Simulation summary

Calculations on cubic CoGe2 (cobalt digermanide) (space group Fm-3m) with LAK (remark: doubtful: it includes the strain energy of another functional's geometry) yield an energy relative to the I4/mcm phase of -96.86 meV/atom.

Calculations on cubic RhIn2 (space group Fm-3m) with LDA (remark: doubtful: it includes the strain energy of another functional's geometry) yield an energy relative to the I4/mcm phase of 43.68 meV/atom.